DFT results

| Formula | System | Functional | Remark | Thermochemical threshold energy at 0 K [eV] |
|---|---|---|---|---|
| gas-phase ion-pair formation e⁻ + AlCl2(OtBu) → AlCl(OtBu)⁺ (rearranged) + Cl⁻ + e⁻ | - | B2GP-PLYP-D3(BJ)//ωB97X-D3(BJ) | not checked against measurements | 8.46 |
| gas-phase reaction e + PtOCl₂ → PtOCl + Cl⁺ + 2e | - | PBE0-D3(BJ)//ωB97X-D3(BJ) | not checked against measurements; a ground state's spin is unsure | 15.19 |
| gas-phase dissociative electron attachment e⁻ + Ti(MeCp)I3 → TiI3⁻ + MeCp | - | PBE0-D3(BJ)//ωB97X-D3(BJ) | not checked against measurements | 0.74 |
| gas-phase dissociative ionization e⁻ + C6H5Cl → Ph + Cl⁺ + 2 e⁻ | parent molecule: chlorobenzene | PBE0-D3(BJ)//ωB97X-D3(BJ) | - | 17.12 |
| gas-phase dissociative electron attachment e⁻ + AlMe → Al + CH3⁻ | - | ωB97M-V//ωB97X-D3(BJ) | not checked against measurements | 3.07 |
| electron-attachment-induced fragmentation of vapor-phase C₃H₆ into CH₃CHCH⁻ and neutral H | parent molecule: propene | PBE0-D3(BJ)//ωB97X-D3(BJ) | not checked against measurements | 3.99 |
| the gas-phase dissociative ionization e⁻ + SnMe3(NHMe) → SnMe3 + NHMe⁺ (rearranged) + 2 e⁻ | - | B2GP-PLYP-D3(BJ)//ωB97X-D3(BJ) | not checked against measurements | 8.93 |
| electron-attachment-induced cleavage of vapor-phase CuCl(OH₂) into neutral Cu(OH₂) and the atomic chlorine anion | - | PBE0-D3(BJ)//ωB97X-D3(BJ) | not checked against measurements | 1.08 |
| the gas-phase dissociative electron attachment e⁻ + AlH(OH)2 → Al(OH)2⁻ + H | - | B2GP-PLYP-D3(BJ)//ωB97X-D3(BJ) | not checked against measurements | 2.25 |
| gas-phase dissociative ionization e⁻ + GaBr3(py) → GaBr2(py) + Br⁺ + 2 e⁻ | py: pyridine | r2SCAN-D4//ωB97X-D3(BJ) | not checked against measurements | 15.60 |
| gas-phase dissociative ionization e⁻ + Hf(NMe2) → Hf⁺ + NMe2 + 2 e⁻ | - | PBE0-D3(BJ)//ωB97X-D3(BJ) | not checked against measurements; an atom's spin-orbit lowering may be too small | 10.45 |
| electron-attachment-induced cleavage of vapor-phase MoFCl₃ into neutral MoCl₃ and the atomic fluorine anion | - | PBE0-D3(BJ)//ωB97X-D3(BJ) | not checked against measurements | 1.34 |
| gas-phase dissociative electron attachment e⁻ + Hthd → (CH3)2CC(OH)CHC(O)C(CH3)3 + CH3⁻ | parent molecule: 2,2,6,6-tetramethyl-3,5-heptanedione (enol) | PBE0-D3(BJ)//ωB97X-D3(BJ) | not checked against measurements | 3.04 |
| the gas-phase dissociative ionization e⁻ + SiH2(NCMe) → SiH2⁺ + MeCN + 2 e⁻ | NCMe: acetonitrile | B2GP-PLYP-D3(BJ)//ωB97X-D3(BJ) | not checked against measurements | 9.81 |
| gas-phase dissociative electron attachment e⁻ + BMe2(OH2) → BMe(OH2) + CH3⁻ | - | PBE0-D3(BJ)//ωB97X-D3(BJ) | not checked against measurements; a ligand is only loosely held, with no true bond | 3.52 |
| gas-phase dissociative ionization e⁻ + SiMe(SiH3) → Si(SiH3)⁺ + CH3 + 2 e⁻ | - | r2SCAN-D4//ωB97X-D3(BJ) | not checked against measurements | 10.70 |